| Compound | Symmetry | Method | Atomic volume [Å³/atom] |
|---|---|---|---|
| FeNi6Sb | No. 123 | PET-OMat-S (machine-learned potential) | 12 |